Ru(HF2)F4 (P-1) | r2SCAN+rVV10 shifted to the HSE06 gap | direct absorption edge (α = 1 μm⁻¹) 3.19 eV | theoretical absorption threshold measured from the band-gap energy 0.01 eV | direct absorption edge (α = 10 μm⁻¹) 3.21 eV | α_direct at λ = 589 nm 0.00 per μm | maximum theoretical PV efficiency for a 0.5-micrometer-thick absorber (direct absorption only) 1.9 %
Pd(SeO3)2 (P21/c) | r2SCAN shifted to the HSE06 gap | direct absorption edge (α = 1 μm⁻¹) 3.00 eV | theoretical absorption threshold measured from the band-gap energy 0.17 eV | direct absorption edge (α = 10 μm⁻¹) 3.29 eV | α_direct at λ = 589 nm 0.00 per μm | maximum theoretical PV efficiency for a 0.5-micrometer-thick absorber (direct absorption only) 4.6 %
C4H8GeO8 (P21/c) | r2SCAN+rVV10 shifted to the HSE06 gap | direct absorption edge (α = 1 μm⁻¹) 6.93 eV | theoretical absorption threshold measured from the band-gap energy 0.06 eV | direct absorption edge (α = 10 μm⁻¹) 7.15 eV | α_direct at λ = 589 nm 0.00 per μm | maximum theoretical PV efficiency for a 0.5-micrometer-thick absorber (direct absorption only) 0.0 %
NaYb(BH4)4 (C2/c) | r2SCAN shifted to the HSE06 gap | direct absorption edge (α = 1 μm⁻¹) 4.31 eV | theoretical absorption threshold measured from the band-gap energy 0.02 eV | direct absorption edge (α = 10 μm⁻¹) 5.63 eV | α_direct at λ = 589 nm 0.00 per μm | maximum theoretical PV efficiency for a 0.5-micrometer-thick absorber (direct absorption only) 0.0 %
BaNb2O3(AsO4)2 (R-3m) | r2SCAN shifted to the HSE06 gap | direct absorption edge (α = 1 μm⁻¹) 3.94 eV | theoretical absorption threshold measured from the band-gap energy 0.30 eV | direct absorption edge (α = 10 μm⁻¹) 4.68 eV | α_direct at λ = 589 nm 0.00 per μm | maximum theoretical PV efficiency for a 0.5-micrometer-thick absorber (direct absorption only) 0.1 %
Mg2MnO4 (Cmmm) | r2SCAN+U shifted to the HSE06 gap | direct absorption edge (α = 1 μm⁻¹) 4.41 eV | theoretical absorption threshold measured from the band-gap energy 0.33 eV | direct absorption edge (α = 10 μm⁻¹) 4.51 eV | α_direct at λ = 589 nm 0.00 per μm | maximum theoretical PV efficiency for a 0.5-micrometer-thick absorber (direct absorption only) 0.0 %
ordered K0.625Na0.375Cl (R-3m) | r2SCAN+rVV10 shifted to the HSE06 gap | direct absorption edge (α = 1 μm⁻¹) 6.49 eV | theoretical absorption threshold measured from the band-gap energy 0.01 eV | direct absorption edge (α = 10 μm⁻¹) 7.19 eV | α_direct at λ = 589 nm 0.00 per μm | maximum theoretical PV efficiency for a 0.5-micrometer-thick absorber (direct absorption only) 0.0 %
Na2IrAgH6 (P-3m1) | r2SCAN shifted to the HSE06 gap | direct absorption edge (α = 1 μm⁻¹) 3.77 eV | theoretical absorption threshold measured from the band-gap energy 0.49 eV | direct absorption edge (α = 10 μm⁻¹) 4.52 eV | α_direct at λ = 589 nm 0.00 per μm | maximum theoretical PV efficiency for a 0.5-micrometer-thick absorber (direct absorption only) 0.5 %
CsCoCrF6 (C2/m) | r2SCAN+U shifted to the HSE06 gap | direct absorption edge (α = 1 μm⁻¹) 3.90 eV | theoretical absorption threshold measured from the band-gap energy 0.23 eV | direct absorption edge (α = 10 μm⁻¹) 7.17 eV | α_direct at λ = 589 nm 0.00 per μm | maximum theoretical PV efficiency for a 0.5-micrometer-thick absorber (direct absorption only) 0.2 %
SrPbZn2F8 (I-4) | r2SCAN shifted to the HSE06 gap + SOC | direct absorption edge (α = 1 μm⁻¹) 6.22 eV | theoretical absorption threshold measured from the band-gap energy 0.00 eV | direct absorption edge (α = 10 μm⁻¹) 6.28 eV | α_direct at λ = 589 nm 0.00 per μm | maximum theoretical PV efficiency for a 0.5-micrometer-thick absorber (direct absorption only) 0.0 %
TaSbO4 (Pna21) | r2SCAN shifted to the HSE06 gap | direct absorption edge (α = 1 μm⁻¹) 4.26 eV | theoretical absorption threshold measured from the band-gap energy 0.05 eV | direct absorption edge (α = 10 μm⁻¹) 4.56 eV | α_direct at λ = 589 nm 0.00 per μm | maximum theoretical PV efficiency for a 0.5-micrometer-thick absorber (direct absorption only) 0.0 %
ErI3 (erbium triiodide) (C2/m) | r2SCAN+rVV10 shifted to the HSE06 gap (remark: 4f levels left out) | direct absorption edge (α = 1 μm⁻¹) 4.04 eV | theoretical absorption threshold measured from the band-gap energy 0.44 eV | direct absorption edge (α = 10 μm⁻¹) 4.22 eV | α_direct at λ = 589 nm 0.00 per μm | maximum theoretical PV efficiency for a 0.5-micrometer-thick absorber (direct absorption only) 0.1 %
Li2CuH3 (C2/c) | r2SCAN shifted to the HSE06 gap | direct absorption edge (α = 1 μm⁻¹) 3.09 eV | theoretical absorption threshold measured from the band-gap energy 0.32 eV | direct absorption edge (α = 10 μm⁻¹) 3.39 eV | α_direct at λ = 589 nm 0.00 per μm | maximum theoretical PV efficiency for a 0.5-micrometer-thick absorber (direct absorption only) 3.1 %
Cs2PbIBrCl2 (I4mm) | r2SCAN+rVV10 shifted to the HSE06 gap | direct absorption edge (α = 1 μm⁻¹) 3.19 eV | theoretical absorption threshold measured from the band-gap energy 0.01 eV | direct absorption edge (α = 10 μm⁻¹) 4.19 eV | α_direct at λ = 589 nm 0.00 per μm | maximum theoretical PV efficiency for a 0.5-micrometer-thick absorber (direct absorption only) 2.8 %
Ba(AsF3)(AsF6)2 (P212121) | r2SCAN shifted to the HSE06 gap | direct absorption edge (α = 1 μm⁻¹) 7.22 eV | theoretical absorption threshold measured from the band-gap energy 0.13 eV | direct absorption edge (α = 10 μm⁻¹) 7.32 eV | α_direct at λ = 589 nm 0.00 per μm | maximum theoretical PV efficiency for a 0.5-micrometer-thick absorber (direct absorption only) 0.0 %
Ba2ScO3Cl (P4/nmm) | r2SCAN shifted to the HSE06 gap | direct absorption edge (α = 1 μm⁻¹) 5.76 eV | theoretical absorption threshold measured from the band-gap energy 0.80 eV | direct absorption edge (α = 10 μm⁻¹) 6.16 eV | α_direct at λ = 589 nm 0.00 per μm | maximum theoretical PV efficiency for a 0.5-micrometer-thick absorber (direct absorption only) 0.0 %
C12H26O2 (P21/c) | r2SCAN+rVV10 shifted to the HSE06 gap | direct absorption edge (α = 1 μm⁻¹) 7.75 eV | theoretical absorption threshold measured from the band-gap energy 0.28 eV | direct absorption edge (α = 10 μm⁻¹) 8.69 eV | α_direct at λ = 589 nm 0.00 per μm | maximum theoretical PV efficiency for a 0.5-micrometer-thick absorber (direct absorption only) 0.0 %
C14H28CdN2O12S2 (P-1) | r2SCAN+rVV10 shifted to the HSE06 gap | direct absorption edge (α = 1 μm⁻¹) 5.42 eV | theoretical absorption threshold measured from the band-gap energy 0.23 eV | direct absorption edge (α = 10 μm⁻¹) 5.49 eV | α_direct at λ = 589 nm 0.00 per μm | maximum theoretical PV efficiency for a 0.5-micrometer-thick absorber (direct absorption only) 0.0 %
MgSiO3 (magnesium metasilicate) (Pbcn) | r2SCAN shifted to the HSE06 gap | direct absorption edge (α = 1 μm⁻¹) 7.16 eV | theoretical absorption threshold measured from the band-gap energy 0.52 eV | direct absorption edge (α = 10 μm⁻¹) 8.21 eV | α_direct at λ = 589 nm 0.00 per μm | maximum theoretical PV efficiency for a 0.5-micrometer-thick absorber (direct absorption only) 0.0 %
Sr2Mn2O4Se (Pnma) | r2SCAN shifted to the HSE06 gap | direct absorption edge (α = 1 μm⁻¹) 3.56 eV | theoretical absorption threshold measured from the band-gap energy 0.69 eV | direct absorption edge (α = 10 μm⁻¹) 4.05 eV | α_direct at λ = 589 nm 0.00 per μm | maximum theoretical PV efficiency for a 0.5-micrometer-thick absorber (direct absorption only) 1.0 %
TlDyCdCl6 (P-31c) | r2SCAN+rVV10 shifted to the HSE06 gap (remark: 4f levels left out) | direct absorption edge (α = 1 μm⁻¹) 5.01 eV | theoretical absorption threshold measured from the band-gap energy 0.34 eV | direct absorption edge (α = 10 μm⁻¹) 5.72 eV | α_direct at λ = 589 nm 0.00 per μm | maximum theoretical PV efficiency for a 0.5-micrometer-thick absorber (direct absorption only) 0.0 %
C11H13Br2N3Ni (P-1) | r2SCAN+rVV10 shifted to the HSE06 gap | direct absorption edge (α = 1 μm⁻¹) 4.30 eV | theoretical absorption threshold measured from the band-gap energy 0.57 eV | direct absorption edge (α = 10 μm⁻¹) 4.44 eV | α_direct at λ = 589 nm 0.00 per μm | maximum theoretical PV efficiency for a 0.5-micrometer-thick absorber (direct absorption only) 0.2 %
GeNb2O6 (R3m) | r2SCAN shifted to the HSE06 gap | direct absorption edge (α = 1 μm⁻¹) 2.99 eV | theoretical absorption threshold measured from the band-gap energy 0.01 eV | direct absorption edge (α = 10 μm⁻¹) 4.47 eV | α_direct at λ = 589 nm 0.00 per μm | maximum theoretical PV efficiency for a 0.5-micrometer-thick absorber (direct absorption only) 3.3 %
CsRbV2O6 (C2/c) | r2SCAN shifted to the HSE06 gap | direct absorption edge (α = 1 μm⁻¹) 4.59 eV | theoretical absorption threshold measured from the band-gap energy 0.09 eV | direct absorption edge (α = 10 μm⁻¹) 5.11 eV | α_direct at λ = 589 nm 0.00 per μm | maximum theoretical PV efficiency for a 0.5-micrometer-thick absorber (direct absorption only) 0.0 %
Fr4HfS4 (I-42m) | r2SCAN+rVV10 shifted to the HSE06 gap | direct absorption edge (α = 1 μm⁻¹) 3.87 eV | theoretical absorption threshold measured from the band-gap energy 0.28 eV | direct absorption edge (α = 10 μm⁻¹) 4.37 eV | α_direct at λ = 589 nm 0.00 per μm | maximum theoretical PV efficiency for a 0.5-micrometer-thick absorber (direct absorption only) 0.1 %
CaGa2Sb2O7 (R32) | r2SCAN shifted to the HSE06 gap | direct absorption edge (α = 1 μm⁻¹) 4.52 eV | theoretical absorption threshold measured from the band-gap energy 0.27 eV | direct absorption edge (α = 10 μm⁻¹) 4.53 eV | α_direct at λ = 589 nm 0.00 per μm | maximum theoretical PV efficiency for a 0.5-micrometer-thick absorber (direct absorption only) 0.0 %
Rb2Cu2TiS4 (P42/mcm) | r2SCAN shifted to the HSE06 gap | direct absorption edge (α = 1 μm⁻¹) 3.07 eV | theoretical absorption threshold measured from the band-gap energy 0.44 eV | direct absorption edge (α = 10 μm⁻¹) 3.30 eV | α_direct at λ = 589 nm 0.00 per μm | maximum theoretical PV efficiency for a 0.5-micrometer-thick absorber (direct absorption only) 3.2 %
PbMgCd2F8 (P2/m) | r2SCAN shifted to the HSE06 gap | direct absorption edge (α = 1 μm⁻¹) 5.33 eV | theoretical absorption threshold measured from the band-gap energy 0.42 eV | direct absorption edge (α = 10 μm⁻¹) 5.49 eV | α_direct at λ = 589 nm 0.00 per μm | maximum theoretical PV efficiency for a 0.5-micrometer-thick absorber (direct absorption only) 0.0 %
Na2PbNiCl6 (R3) | r2SCAN+U+rVV10 shifted to the HSE06 gap | direct absorption edge (α = 1 μm⁻¹) 3.82 eV | theoretical absorption threshold measured from the band-gap energy 0.04 eV | direct absorption edge (α = 10 μm⁻¹) 3.93 eV | α_direct at λ = 589 nm 0.00 per μm | maximum theoretical PV efficiency for a 0.5-micrometer-thick absorber (direct absorption only) 0.2 %
InSe2O5F (C2221) | r2SCAN shifted to the HSE06 gap | direct absorption edge (α = 1 μm⁻¹) 5.03 eV | theoretical absorption threshold measured from the band-gap energy 0.24 eV | direct absorption edge (α = 10 μm⁻¹) 5.12 eV | α_direct at λ = 589 nm 0.00 per μm | maximum theoretical PV efficiency for a 0.5-micrometer-thick absorber (direct absorption only) 0.0 %
RbBiZnF6 (P-31c) | r2SCAN shifted to the HSE06 gap + SOC | direct absorption edge (α = 1 μm⁻¹) 5.52 eV | theoretical absorption threshold measured from the band-gap energy 0.18 eV | direct absorption edge (α = 10 μm⁻¹) 5.52 eV | α_direct at λ = 589 nm 0.00 per μm | maximum theoretical PV efficiency for a 0.5-micrometer-thick absorber (direct absorption only) 0.0 %
K2CuP2O7 (Pnma) | r2SCAN shifted to the HSE06 gap | direct absorption edge (α = 1 μm⁻¹) 4.34 eV | theoretical absorption threshold measured from the band-gap energy 0.05 eV | direct absorption edge (α = 10 μm⁻¹) 4.34 eV | α_direct at λ = 589 nm 0.00 per μm | maximum theoretical PV efficiency for a 0.5-micrometer-thick absorber (direct absorption only) 0.0 %